LAK ΔSCF on r²SCAN geometries run on amorphous Ga-Zn oxide (Ga:Zn = 2:1), O atom (neighbours Ga at 1.83 Å (which has 3 O), Ga at 1.98 Å (5 O), Ga at 2.07 Å (5 O); 2.87 Å from the defect) at an O vacancy (charge 0; the missing O was bonded to 2 Ga and 1 Zn; nearest metals Ga at 1.5 Å, Ga at 1.6 Å, Zn at 1.6 Å, Zn at 3.7 Å and Ga at 3.8 Å) (remark: not checked against measurements; a learned potential made the glass) finished: core-level O 1s binding-energy shift (relative to its element's mean in the defect-free film) = -0.76 eV
LAK ΔSCF on r²SCAN geometries run on amorphous In-Ga-Zn-O (In:Ga:Zn = 10:1:1), O atom (neighbours Ga at 1.89 Å (which has 3 O), In at 2.14 Å (5 O), In at 2.29 Å (5 O), In at 2.29 Å (6 O); 2.27 Å from the defect) at an O vacancy (charge 0; the missing O was bonded to 2 In and 1 Ga; nearest metals Ga at 1.5 Å, In at 1.6 Å, In at 2.3 Å, In at 3.2 Å and In at 3.5 Å) (remark: not checked against measurements; a learned potential made the glass) finished: core-level O 1s binding-energy shift (relative to its element's mean in the defect-free film) = 0.63 eV
r²SCAN ΔSCF run on amorphous In-Ga-Zn-O (In:Ga:Zn = 1:2:1), O atom (of a hydroxyl; neighbours Ga at 1.89 Å (which has 4 O), Ga at 1.99 Å (5 O); H at 0.980 Å; 0.98 Å from the defect) at interstitial H (charge -1; as a hydroxyl; nearest metals Ga at 2.4 Å, Ga at 2.4 Å, In at 2.8 Å, Ga at 2.9 Å and Ga at 3.0 Å) (remark: a learned potential made the glass; it may ionize in a larger cell; metals trap two of the electrons, and in HSE06 such forms are almost never as stable as charge +1; includes a lasting rearrangement of the glass; without the cell's charged background, about 0.2 eV higher per unit of positive charge) finished: core-level O 1s binding-energy shift (relative to its element's mean in the defect-free film) = 2.12 eV
PBEsol ΔSCF on HSE06 geometries run on SiO2/Si(001), O atom (bonded to 2 Si at 1.58 to 1.68 Å with an angle of 159°; 2.6 Å from the defect's centre; 0.6 Å into the amorphous SiO2 from the interface) at a regular Si-Si bond with added F (charge +1; 0.2 Å into the amorphous SiO2 from the interface) in a stack (remark: atoms' shifts narrowly missed their lab check; one small model of the interface) finished: core-level O 1s binding-energy shift (relative to the same atom without the defect) = 1.27 eV, initial-state part of the O 1s shift (relative to the same atom without the defect) = 0.93 eV, final-state (screening) part of the O 1s shift (relative to the same atom without the defect) = 0.34 eV
HSE06 ΔSCF run on m-phase HfO2(001) on an amorphous SiO2 layer, O atom (bonded to 3 Hf at 2.05 to 2.14 Å; 0.4 Å from the defect's centre; 3.2 Å into the monoclinic HfO2 from the interface) at an O vacancy (charge +2; 3.5 Å into the monoclinic HfO2 from the interface) in a stack (remark: atoms' shifts narrowly missed their lab check; one small model of the interface; atoms move off their sites; the defect has rebonded away from its first site) finished: core-level O 1s binding-energy shift (relative to the same atom without the defect) = 1.22 eV
PBEsol ΔSCF on HSE06 geometries run on non-crystalline HfO2 layer over a non-crystalline In3GaZn2O8 underlayer, O atom (bonded to 1 H at 0.97 Å, 1 Ga at 1.90 Å and 1 In at 2.21 Å; bonded to the added H; 6.3 Å into the amorphous In3GaZn2O8 from the interface) at W on In's site with added H (charge +4; 4.5 Å into the amorphous In3GaZn2O8 from the interface) in a stack (remark: atoms' shifts narrowly missed their lab check; one small model of the interface; includes a wider rearrangement of the stack) finished: core-level O 1s binding-energy shift (relative to the mean line inside the amorphous In3GaZn2O8 without the defect) = 2.37 eV, initial-state part of the O 1s shift (relative to the mean line inside the amorphous In3GaZn2O8 without the defect) = 1.68 eV, final-state (screening) part of the O 1s shift (relative to the mean line inside the amorphous In3GaZn2O8 without the defect) = 0.69 eV
PBEsol ΔSCF on r²SCAN+rVV10 geometries run on bare Cu(100), O atom (bonded to H and C, and to Cu of the surface; donating an H bond to O) of intact adsorbed hexafluoroacetylacetone (enol), coverage 0.99 per nm² (remark: not checked against measurements) finished: core-level O 1s binding-energy shift (relative to O bonded to H and C in gaseous Hhfac, after adding the adsorbate-free surface's work function) = -3.22 eV
PBEsol ΔSCF on r²SCAN geometries run on wurtzite BeO (space group #186), vacancy–Li complex (v(O)–Li(Be)), charge -1, atom: O with 3 Be at 1.58 Å and 1 Li at 1.83 Å, 1.8 Å from the defect (remark: such values missed their lab check) finished: core-level O 1s binding-energy shift (relative to the perfect crystal) = -1.50 eV